According to HSE06 with spin-orbit coupling where it matters, at 300 K, TiSnO₃ (I4/m) has a HSE06 density-of-states hole mass mdh of 0.89 m₀.